DFT results

| crystal | space group | case | functional | remark | result |
|---|---|---|---|---|---|
| Al₃Sc₆In₂GaN₁₂ | P1̄, triclinic | - | DFT (r2SCAN) | - | harmonic mean of the directional hole effective masses 0.711 m_0; enthalpy of mixing ΔH_mix from the P2/m end members AlSc₂InN₄ and AlSc₂GaN₄ 6.821 meV per atom |
| Ca₃MgN | Pm3̄m, cubic | C_N, 1 in every 7 substituted | DFT (r2SCAN) | - | D(E) averaged from about 0.4 eV below to about 0.4 eV above E_F 0.656 states/eV per atom |
| Ti₄CoNiAl₅ | Pm, monoclinic | - | DFT (PBEsol) | - | atomic volume 15.1 A^3/atom |
| Zr5C4N | Immm | (001) surface, 16.4 Å film | DFT (r2SCAN) | - | mean nearest-neighbour (NN) spacing 2.272 Å; z_max − z_min of the slab's atomic positions 14.67 Å; separation of the closest pair of atoms 2.204 Å |
| Ni₂GeO₄ | Fd3̄m, cubic | Br_O, 1 in every 16 substituted | PBEsol+DMFT | - | max. long-lived d moment (PM state) 1.876 Bohr magnetons; largest instantaneous d-shell magnetic moment 1.910 Bohr magnetons |
| Fe10CoPd | C2/m | - | DFT (r2SCAN) | - | ΔE_f -0.05 eV atom⁻¹ |
| Zr₂CoGe₂ | C2/m, monoclinic | (010) face, thickness t = 3.9 Å | DFT (PBEsol) | - | surface formation energy 2.16 J m-2 |
| La₃Al₂ | P4/mbm, tetragonal | Sr_La (6-fold site), 1 in every 18 substituted | r2SCAN+SOC | - | D(E) averaged from about 0.4 eV below to about 0.4 eV above E_F 1.105 states/eV per atom |
| IrRhNi₂ | I4̄m2, tetragonal | (100) face, thickness t = 5.4 Å | HISS+SOC | doubtful: it includes the strain energy of another functional's geometry | surface formation energy 2.77 J m-2 |
| Ta₄W₃Mo₄ | C2/m, monoclinic | Ta_Mo⁰ (next to 3 Mo, 2 Ta and 3 W), 44-atom simulation cell, with respect to the elemental phases | DFT (r2SCAN) | - | E_f -0.09 eV |
| RhNi₅Cu₆ | P2/m, monoclinic | - | DFT (r2SCAN) | doubtful | atomic volume 11.3 A^3/atom |
| NiAl2O4 | I41/amd | Bi substituting for Ni, 1 in 4 | WC | - | D(E) averaged from about 0.4 eV below to about 0.4 eV above E_F 0.300 states/eV per atom; spin polarization near the Fermi level -99.85 %; M_tot per cell 5 Bohr magnetons; largest atomic spin magnetic moment 1.475 Bohr magnetons |
| InSn₂Sb | I4̄2d, tetragonal | (110) face, thickness t = 9.3 Å | mBEEF | doubtful: the k-mesh, or the interpolation on it, may be too coarse | E_vac − E_F 4.34 eV |
| Sc₆Te₂Se | C2/m, monoclinic | (010) face, thickness t = 7.6 Å | vdW-DF-cx | doubtful: it includes the strain energy of another functional's geometry | surface formation energy 1.36 J m-2 |
| La2AsBi | R-3m | (10-10) surface, 7.7 Å film | DFT (r2SCAN) | - | D(E) averaged from about 0.2 eV below to about 0.2 eV above E_F 0.257 states/eV per atom |
| CaZn₃Al | I4mm, tetragonal | (100) face, thickness t = 8.3 Å | r2SCAN+D3(BJ) | - | E_vac − E_F 3.86 eV |
| YNbO₄ | P2/c, monoclinic | - | EV93 | - | harmonic mean of the directional hole effective masses 1.861 m_0 |
| Y5Ag | P4/mmm | Sc substituting for Y (site 1 of 3), 1 in 20 | DFT (r2SCAN) | - | lattice parameter a 3.569 Å; length of lattice vector c 14.12 Å; average bond length at the dopant site (12 nearest neighbors) 3.552 Å; ΔV/V (per-atom volumes) -1.121 % |
| Cr₂RhN | R3m, rhombohedral | - | DFT (r2SCAN) | - | computed bandgap 0.00 eV |
| MgTi₅Ni₆ | C2/m, monoclinic | V_Ti⁰ (site 2 of 3), 24-atom simulation cell, with respect to the elemental phases | hybrid DFT (HSE06) | doubtful: it includes the strain energy of another functional's geometry | E_f 1.94 eV |
| Cs₂ThI₆ | P3̄m1, trigonal | (101̄0) face, thickness t = 21.7 Å | DFT (PBEsol) | - | E_vac − E_VBM 5.54 eV |
| Na₁₀Pd₅S₉O | Cm, monoclinic | near configuration | hybrid DFT (HSE06) | - | computed widest gap in the density of states around E_F 2.122 eV; computed gap between the highest occupied and lowest unoccupied levels 2.122 eV |
| Cu₂ZnSnS₄ | P4̄2c, tetragonal | S_Sn⁰, 32-atom host supercell | hybrid DFT (HSE06) | doubtful: the run may have ended in a false, metastable or unconverged electronic or spin state | computed widest gap in the density of states around E_F 0.611 eV; computed gap between the highest occupied and lowest unoccupied levels 0.000 eV |
| Mg₂Rh₅B₂Ge | P4/mbm, tetragonal | Zn_Mg, x_Zn = 25% | DFT (r2SCAN) | - | lattice parameter a 9.319 Å; length of lattice vector c 2.898 Å; average bond length at the dopant site (15 nearest neighbors) 2.804 Å; ΔV/V (per-atom volumes) -0.615 % |
| MgZn₃O₄ | I4/mmm, tetragonal | - | PBEsol+D3(BJ) | doubtful: it includes the strain energy of another functional's geometry | ΔE_f -1.80 eV atom⁻¹ |
| Sc2Bi2Sb2Te9 | - | sheet | hybrid DFT (HSE06) | - | computed widest gap in the density of states around E_F 1.402 eV; computed gap between the highest occupied and lowest unoccupied levels 1.402 eV |
| SrCuZnGe₂ | P4/nmm, tetragonal | - | DFT (PBEsol) | - | computed bandgap 0.00 eV |
| ZrPdIn₂ | Cmcm, orthorhombic | (001) face, thickness t = 6.9 Å | DFT (r2SCAN) | - | E_vac − E_F 4.09 eV |
| Zr₂TaS₅Te | Cm, monoclinic | - | HSE06+D3(BJ) | - | atomic volume 21.5 A^3/atom |
| CdZrF₆ | Fm3̄m, cubic | - | hybrid DFT (HSE06) | - | atomic volume 19.1 A^3/atom |
| Na₂FeSe₂ | Ibam, orthorhombic | Feᵢ⁰, 30-atom host supercell | PBEsol+SOC | not the ground state | M_tot per cell 25.98 Bohr magnetons; largest atomic spin magnetic moment 3.202 Bohr magnetons; maximum magnitude of the site-projected orbital moment 0.128 Bohr magnetons |
| NaLiZnTe₂ | P3m1, trigonal | (112̄0) face, thickness t = 6.6 Å | MS-B86bl | - | electron affinity χ 2.84 eV |